Simulation summary

formula & symmetry & case & functional & remark & result \\
\hline
Cl/NiSi$_{2}$(111) (adatom, Si-terminated surface, preadsorbed N(CH$_{3}$)$_{2}$ at 3.5 nm⁻²) & - & surface cell area 1.15 nm² & r2SCAN+rVV10//rev-vdW-DF2 & the same calculation in rev-vdW-DF2 missed its lab check on clean surfaces & adsorption energy (negative if bound) -3.46 eV; change in adsorption energy from the clean surface (positive if weaker) 0.21 eV \\
NH$_{3}$ on the (100) surface of iridium & - & - & optB88-vdW//rev-vdW-DF2 & the same calculation in rev-vdW-DF2 missed its lab check on binding energies & harmonic free energy of adsorption at 10 Pa (200 °C) -0.23 eV; harmonic free energy of adsorption at 10 Pa (300 °C) -0.01 eV; harmonic free energy of adsorption at 10 Pa (400 °C) 0.20 eV \\
homogeneous gas reaction in which WHBr$_{4}$ and SiH$_{4}$ swap ligands to yield WH$_{2}$Br$_{3}$ and SiH$_{3}$Br & - & - & ωB97M-V//ωB97X-D3(BJ) (ωB97X-V for some structures) & - & Eckart tunneling factor at the highest transition state (100 °C) 1; Eckart tunneling factor at the highest transition state (200 °C) 1; Eckart tunneling factor at the highest transition state (300 °C) 1; Eckart tunneling factor at the highest transition state (400 °C) 1 \\
bare GaN(10$\bar{1}$0) surface & - & ordered monolayer of the sulfonic acid C4H10O3S (R-SO3H → RSO3* + H*, R = butyl, H* on a surface anion), areal density 3.04 nm⁻², 1-molecule supercell & rev-vdW-DF2 & this kind of calculation missed its lab check; such tilts were far too large & tilt of the tails from the surface normal 59 degrees \\
amorphous InGaZnO_x (In/Ga/Zn molar ratio 1/3/6) & - & Zn atom (bonded to 3 O; to 4 O without the defect; 2.60 Å from the defect) at an O vacancy holding one H (charge +1; as H on metal; the missing O was bonded to 2 Ga and 1 Zn; nearest metals Ga at 1.8 Å, Ga at 1.8 Å, Zn at 2.6 Å, Zn at 3.2 Å and Ga at 3.4 Å) & r2SCAN meta-GGA & not checked against measurements; a learned potential made the glass; without the cell's charged background, about 0.2 eV higher per unit of positive charge; with the core hole its sign may differ & initial-state Zn 1s binding-energy shift (relative to its element's mean in the defect-free film) 0.77 eV; initial-state Zn 1s binding-energy shift (relative to the same atom without the defect) 0.92 eV \\
HfZrO$_{4}$ (HZO) & Pc, #7 & La$_{\mathrm{Zr}}$–Y$_{\mathrm{Zr}}$, polar orthorhombic phase, Hf and Zr in alternate (001) planes, charge -1, spin 1/2, about C1 symmetry, nucleus: O with 1 O at 2.12 Å, 2 Hf at 2.18 to 2.26 Å, 1 Zr at 2.21 Å and 1 Y at 2.38 Å, 2.12 Å from the atom with the most spin & HSE06 hybrid DFT & this charge is never the stable one & isotropic ¹⁷O hyperfine coupling a -72.3 MHz; axial ¹⁷O hyperfine coupling b (A∥ = a + 2b) -61.3 MHz; quadrupole coupling eQVzz/h of ¹⁷O -6.21 MHz; field-gradient asymmetry η 0.31; net spin on the atom (in its Voronoi cell) 0.375 electrons; net s spin on the atom (in its PAW sphere) 0.011 electrons \\
HfO$_{2}$ (polar orthorhombic, No. 29) doped with Y and W on 12.5% and 6.25% of the cation sites respectively & - & stress-free, one SQS (Hf$_{26}$Y$_{4}$W$_{2}$O$_{64}$), homogeneous switching, polar layers become spacers and spacers become polar & DFT (PBEsol) & the same calculation in r2SCAN+rVV10 missed its lab check; another path to the same state is lower; real films switch at far lower fields & intrinsic coercive field from the path's steepest slope (forward) 12.3 MV/cm; intrinsic coercive field from the path's steepest slope (backward) 12.3 MV/cm \\
RuSi (ruthenium monosilicide) & Pm$\bar{3}$m, #221 & (112)[11$\bar{1}$] shear loading, all other σ$_{ij}$ = 0 & r2SCAN meta-GGA & past the first instability in r2SCAN & distance between the Ru-Si neighbours that the load stretches most (at 14% shear strain) 2.753 Å; distance between the Ru-Si neighbours that the load stretches most (at 17.5% shear strain) 2.826 Å; distance between the Ru-Si neighbours that the load stretches most (at 21% shear strain) 2.904 Å; distance between the Ru-Si neighbours that the load stretches most (at 24.5% shear strain) 2.985 Å; distance between the Ru-Si neighbours that the load stretches most (at 28% shear strain) 3.071 Å; distance between the Ru-Si neighbours that the load stretches most (at 31.5% shear strain) 3.157 Å \\
TaN (tantalum nitride) & P$\bar{6}$m2, #187 & argon hopping between interstitial positions, host N pushed off its site and replaced by Ar in the relaxed initial state & RPBE on rescaled r2SCAN geometries & not checked against measurements; the small cell strains the interstitial, raising its energy; a lower, broken-up form of the interstitial isn't counted; the small cell strains the saddle, raising its energy; a lower path may have been missed; reaching this path from the most stable site may cost more & migration barrier for diffusion in three dimensions (without zero-point energy) 2.78 eV; migration barrier for diffusion in three dimensions (with zero-point energy from r2SCAN) 2.77 eV \\
N out-diffusion at the Ru(10$\bar{1}$1) surface & - & 1.5 × 10¹⁴ N atoms/cm², migration from the most favorable site 2.15–4.3 Å deep to the most favorable one no deeper than 2.15 Å & rev-vdW-DF2 + harmonic transition-state theory & this method missed its lab check & log10 of the rate constant in s⁻¹ (200 °C) 0.0; log10 of the rate constant in s⁻¹ (300 °C) 2.2; log10 of the rate constant in s⁻¹ (400 °C) 3.8 \\
Cu & Fm-3m & Mn-Ru pair (Mn on Cu's site and Ru on Cu's site), 108-site supercell, 3.57 Å apart, on lattice sites 3.57 Å apart, sharing 4 host neighbours & r2SCAN meta-GGA & this method missed its lab check on indium's pairs in Cu and Ag & binding energy (positive if they attract) 0.051 eV \\
the gas-phase ligand exchange GaH(C2H5)2 + BH3 → GaH2(C2H5) + BH2CH2CH3 & - & - & ωB97X-D3(BJ) & - & Ga-C distance (reacting bond in the first reactant) 1.97 Å; Ga-C Mayer bond order (reacting bond in the first reactant) 1.01; Hirshfeld charge on the Ga in the first reactant 0.46 e; B-H distance (reacting bond in the second reactant) 1.20 Å; B-H Mayer bond order (reacting bond in the second reactant) 0.98; Hirshfeld charge on the B in the second reactant 0.18 e \\
bare NiAl(110) surface & - & ordered monolayer of the phosphonic acid C11H23O3P (R-PO(OH)2 → RPO3H* + ½ H2, R = undec-10-enyl), areal density 3.46 nm⁻², 2-molecule supercell & rev-vdW-DF2 & this kind of calculation missed its lab check; such tilts were far too large & mean tilt of the tails from the surface normal 50 degrees \\
clean Pt(111) & - & ordered monolayer of the carboxylic acid C12H25NO2 (R-COOH → RCOO* + ½ H2, R = 11-aminoundecyl), areal density 3.75 nm⁻², 1-molecule supercell & r2SCAN+rVV10 on rev-vdW-DF2 geometries & this kind of calculation missed its lab check; such changes were mostly too negative & change in work function on coating -2.86 eV \\
amorphous In-Zn oxide (In:Zn = 5:1) & - & In atom (bonded to 5 O and 1 H; to 5 O without the defect; 2.13 Å from the defect) at interstitial H (charge -1; as H on metal; nearest metals In at 1.8 Å, In at 2.1 Å, In at 2.8 Å, In at 3.1 Å and In at 3.2 Å) & r2SCAN meta-GGA & such values missed their lab check, which had only other elements; a learned potential made the glass; usually not the lowest form at this charge & quadrupole coupling C_Q of ¹¹⁵In -46 MHz; field-gradient asymmetry η 0.69 \\
CuAl2 & I4/mcm & Ca migration by the vacancy mechanism, on Al's site, paired with a vacancy of Al & RPBE on r2SCAN geometries & the same calculation in r2SCAN missed its lab check; an upper bound & activation energy of diffusion at a fixed vacancy concentration 0.44 eV \\